GGA-PBEsol gives SrFe2Se6 in P-31m, #162 a formation enthalpy of -0.48 eV/atom.

PBEsol+SOC gives BaCo2Ge in P6_3/mmc, #194 (3 GPa) a near-Fermi-level density of states (DOS, window half-width ≈ 0.2 eV) of 1.284 states/eV per atom, a maximum atom-resolved spin moment of 0.727 μB and a largest absolute orbital contribution to an atom's magnetic moment of 0.032 μB.

Measurements on Bi (phase not stated) find a band gap of 0.8 eV (monolayer, planar honeycomb bonded to SiC(0001), topologically nontrivial gap). HSEsol+SOC predicts that Bi-IV (-0.75% isotropic strain within the (010) plane) has a computed E_gap of 0.00 eV.

HSE gives AuZnInSe3 in P1, #1 a computed E_gap of 0.17 eV.

PET-OMAD-S (machine-learned potential) predicts that Cd3ZnS3Te in P3m1 (at 4 GPa) has a V/N of 23.8 Å^3/atom.

r²SCAN predicts that VGe2 in Pnma has a formation enthalpy of -0.09 eV/atom.

r2SCAN+SOC predicts that Ti3Mo5 in P4/mmm (+1.2% biaxial strain in the (110) plane) has a V/N of 15.8 Å^3/atom.

GGA-PBEsol predicts that Mg4SSeTe2 in P-4m2, #115 has a formation enthalpy of -1.03 eV/atom.

RPA@r2SCAN gives ZnCN2 in P6_3/mmc, #194 a formation enthalpy of -0.02 eV/atom.

HSE gives La3YSc2O9 in P3m1, #156 (at the lattice parameters of La3YLu2O9) a computed E_gap of 4.95 eV.

Experimentally, Mg3N2 (Ia-3) has a density of 2.71 g/cm³ (specific gravity). HSE predicts that anti-B-sesquioxide-type Mg3N2 in C2/m has a lattice parameter along the a axis of 13.22 angstrom, a b-axis lattice constant of 3.276 angstrom, a cell length c of 8.062 angstrom, a density of 2.931 g cm⁻³, a mean nearest-neighbour (NN) spacing of 2.082 angstrom and an angle between the a and c axes of the conventional cell of 100.7 deg.

Experimentally, In2Te3 (F-43m) has a smallest direct gap of 1.14 eV (298 K). HSE gives In2Te3 in I4_1md, #109 a computed direct band gap of 2.032 eV and a median optical transition energy E_med of 4.807 eV.

PBEsol+SOC predicts that Ba3FeSn2O9 in P-3m1, #164 (2.5 GPa) has a computed E_gap of 0.00 eV.

OFR2 predicts that Mo2IrO6 in P-3m1 (at 7.5 GPa) (remark: not the ground state) has a near-Fermi-level density of states (DOS, window half-width ≈ 0.2 eV) of 0.239 states/eV per atom, a spin polarisation of the electronic states near the Fermi level of -33.55 % and a maximum atom-resolved spin moment of 1.702 μB.

DFT-LDA gives Na5CuN2 in I4/mmm, #139 a V/N of 21.7 Å^3/atom.

PET-MAD-S 1.6 (machine-learned potential) gives In5GaSb6 in C222, #21 an elastic-constant Debye temperature TD of 202.7 K.